{"formula": "Si(001)–Si4O5N2 interface", "case": "Si atom (bonded to 3 O at 1.59 to 1.84 Å and 1 N at 1.67 Å; 2.8 Å from the defect's centre; 2.2 Å into the amorphous Si4O5N2 from the interface) at an O vacancy (charge +1; spin moment 1 μB; 4.7 Å into the amorphous Si4O5N2 from the interface) in a stack", "xc": "HSE06 ΔSCF", "remark": "atoms' shifts narrowly missed their lab check; one small model of the interface; the mean of any spin-split line; atoms move off their sites; a bond of the stack has broken; the frozen core made Si's shifts 12% too large in test molecules", "EB(Si 2p, with defect) − EB(Si 2p, same atom without defect) [eV]": 0.89}
{"formula": "a free-standing (001) film of 6 cation layers cut from polar orthorhombic (Pca21) HfO2", "case": "polar axis c, 1×2 cell, with 3 × (F⁻ added on the positive face and O replaced by F on the negative face) per 52 Å² cell", "xc": "LDA on r2SCAN+rVV10 geometries", "remark": "not checked against measurements; it may have no barrier to the lower form; only metastable", "vacuum level step across the film (positive-polarization side minus negative-polarization side) [eV]": -0.16}
{"formula": "Si(OSiH3)2(OH)-OH + HF2⁻ + NH4⁺ reaction (aqueous, Si-O cleavage, SiO2 cluster model)", "case": "3 additional explicit water molecules, 1 M preassociated etchant, associative pathway", "xc": "ωB97M-V/C-PCM//B3LYP-D4", "remark": "this method missed its lab check", "ΔG(separated reactants → Si-O cleavage TS3) at 25 °C [kJ/mol]": 36.0, "free energy of the product complex with respect to the isolated reactants at 25 °C [kJ/mol]": 17.9}
{"formula": "iridium", "sg": "Fm-3m, #225", "case": "random substitution of iridium by platinum, c = 25.0/100 per lattice site", "xc": "PBEsol", "atomic RMSD from ideal lattice sites [Å]": 0.03, "greatest principal strain in any simulation cell with respect to the perfect crystal of equal volume, uncertain by ≤2 points [%]": 0.1}
{"formula": "silanol-terminated SiO2 (α-cristobalite, (101) face) with 4.9 single ≡Si–OH sites per nm²", "case": "Sb atom (in C2H6NSb; bonded to N, and to O of the surface) of the adsorbed product of the step O-Sb(NMe2)2* + H → O-Sb(NMe2)* + HNMe2 (earlier: Sb(NMe2)3 binds at O-H and loses NMe2 as HNMe2), θ = 0.61 nm⁻²", "xc": "PBEsol ΔSCF on r2SCAN+rVV10 geometries", "remark": "its lab check passed, but had no case like this; its calibration, in a metal, may not carry over; the product may have lower forms; less sure, as electrons probably drifted into a level that the hole pulls down; about the mean of a spin-split line", "Sb 3d5/2 core-level binding energy (CLBE, from the surface's pre-adsorption vacuum level, aligned to one measured peak) [eV]": 535.03}
{"formula": "Ni_4 cluster on TiN(111) with F at 100% of the next-layer N sites", "case": "most favorable lying-down configuration", "xc": "r2SCAN+rVV10", "remark": "an idealized termination; the flat form isn't level", "shortest Ni-Ni internuclear distance in the cluster [Å]": 2.25, "shortest distance to a surface F atom [Å]": 2.05, "net Bader charge of the cluster [e]": 0.50, "cluster-projected net spin moment, Hirshfeld scheme [μB]": 5.4, "energy to detach the cluster from the support with its shape held frozen (positive if bound) [eV]": 1.08}
{"formula": "amorphous indium gallium zinc oxide with an atomic ratio of In:Ga:Zn = 5:1:6", "case": "In atom (neighbours O at 2.08, 2.08, 2.09 and 2.41 Å; H at 1.71 Å; nearest metal Zn at 2.84 Å; 1.71 Å from the defect) at an O vacancy with one H 3.3 Å away (charge -1; as H on metal; the missing O was bonded to 2 In and 2 Zn; the metals nearest to the vacant site are In at 1.6 Å, Zn at 1.8 Å, Zn at 2.0 Å, Zn at 2.3 Å and Zn at 3.6 Å)", "xc": "HSE06 on r2SCAN geometries", "remark": "such values missed their lab check, which had only other elements; a learned potential made the glass; it may ionize in a larger cell; metals trap two of the electrons, and in HSE06 such forms are almost never as stable as charge +1; the sign means little, as η is near 1", "¹¹⁵In quadrupole coupling C_Q (eQV_zz/h) [MHz]": -255, "EFG tensor asymmetry": 0.94}
{"formula": "gallium zinc oxide (amorphous, 1 Ga per 5 Zn)", "case": "Zn atom (bonded to 4 O at 1.95 to 1.98 Å), undefected host, quenched structure no. 4", "xc": "LAK on r2SCAN geometries", "remark": "such values missed their lab check; a learned potential made the glass", "⁶⁷Zn quadrupolar coupling constant C_Q [MHz]": 14.6}
{"formula": "V_O with SH added, near the amorphous SiO2/amorphous InGaZnO4 interface", "case": "z = 1.3 Å into amorphous InGaZnO4, with z = 0 at interface 1", "xc": "HISS", "remark": "one site in one model; a metastable level in HSE06; the glass itself may hold the carrier; the passivant doesn't stay bonded at the defect; includes a wider rearrangement of the stack; the same calculation in HSE06 missed its lab check", "E(+3/+2) − EV, with EV of amorphous InGaZnO4 [eV]": 2.88}
{"formula": "amorphous HfO2 on amorphous In2O3", "case": "Hf atom (bonded to 6 O at 1.96 to 2.33 Å; 2.3 Å from the defect's centre; 0.6 Å into the amorphous HfO2 from the interface) at an O vacancy (charge 0; 1.3 Å into the amorphous In2O3 from the interface) in a stack", "xc": "r2SCAN ΔSCF on HSE06 geometries", "remark": "atoms' shifts narrowly missed their lab check; one small model of the interface; the frozen core made Hf's shifts 21% too large in test molecules", "Hf 4f XPS peak shift toward higher binding energy from the average position inside the amorphous HfO2 before the defect is introduced [eV]": -0.41}
{"formula": "hydrogen-passivated germanium (001) surface with 2×1 periodicity", "case": "reaction SiH2Cl2(g) + H* → SiHCl2* + H2(g) (exchange with a surface group; the two bonds swap partners) at a surface Sn atom next to Ge, slab model with a 2.56 nm² lateral cell", "xc": "transition-state theory on RPBE//r2SCAN+rVV10", "remark": "not checked against measurements; a lower path may exist", "log10 of the rate in s⁻¹ per unoccupied site for gas-phase reactant at 1 Torr crossing the barrier at 300 °C": -18.9, "log10 of the rate in s⁻¹ per unoccupied site for gas-phase reactant at 1 Torr crossing the barrier at 400 °C": -15.8, "log10 of the rate in s⁻¹ per unoccupied site for gas-phase reactant at 1 Torr crossing the barrier at 500 °C": -13.4}
{"formula": "clean CoSi2(111) (Si-Co-Si trilayer at the surface) after uptake of 16.4 Cl/nm²", "case": "periodic surface cell, 1.10 nm² in area", "xc": "r2SCAN+rVV10", "remark": "a rebuilt layer, which a real surface needn't reach; from a provisional projection; r2SCAN+rVV10's magnetism here may be an artefact", "average ICOHP of the Cl-Si bonds for added Cl coordinated to 1 Si [eV]": -7.16, "average covalent bond order ICOBI between Cl and Si for newly added Cl bonded to 1 Si": 0.87}
{"formula": "a-InGaZnO4 obtained at a quenching rate of 3 K ps⁻¹", "case": "O atom (bonded to 1 In, 1 Ga and 1 Zn; 3.81 Å from the defect) at an O vacancy holding one H (charge -1; as H on metal; the missing O was bonded to 2 In and 1 Zn; nearest metals In at 1.8 Å, In at 1.9 Å, Zn at 2.2 Å, Ga at 3.3 Å and Zn at 3.5 Å)", "xc": "r²SCAN", "remark": "such values missed their lab check; a learned potential made the glass; it may ionize in a larger cell; metals trap two of the electrons, and in HSE06 such forms are almost never as stable as charge +1", "¹⁷O NMR quadrupolar coupling parameter C_Q [MHz]": 5.42, "EFG tensor asymmetry": 0.40}
{"formula": "gallium zinc oxide (amorphous, 2 Ga per 1 Zn)", "case": "O atom (bonded to 1 Ga and 2 Zn; 3.63 Å from the defect) at an O vacancy holding one H (charge +1; as H on metal; the missing O was bonded to 2 Ga and 2 Zn; nearest metals Ga at 1.7 Å, Ga at 2.2 Å, Zn at 2.5 Å, Zn at 2.5 Å and Zn at 2.9 Å)", "xc": "LAK on r2SCAN geometries", "remark": "such values missed their lab check; a learned potential made the glass", "¹⁷O NMR quadrupolar coupling parameter C_Q [MHz]": 5.01}
{"formula": "a 3-atom Mn cluster on bare InP(110)", "case": "lowest form found, unreacted with the surface", "xc": "rev-vdW-DF2", "remark": "the same calculation in r2SCAN+rVV10 missed its lab check; an atom lies within the surface; includes a change of depth between the clusters; the intact adatom is only metastable; rests on an intact structure that is metastable against reacting with the surface; the flat form isn't level", "adatom detachment energy (one atom, final state an isolated adatom) [eV]": 0.99}
{"formula": "β-Ga2O3 (010) surface without adsorbates", "case": "surface Ga atom (bonded to 3 O, and to O of the adsorbate; level with the adsorbate-free surface's top heavy atom) beside the adsorbed product of the step H2O → OH* + H* (H2O dissociates at a bond to H), θ = 0.73 nm⁻²", "xc": "r2SCAN on r2SCAN+rVV10 geometries", "remark": "the surface is metastable, as it has a lower form; the product may have lower forms", "Ga Bader charge (ground state) [e]": 1.88, "Bader charge on Ga in the core-hole state, including the charge of the hole [e]": 2.27}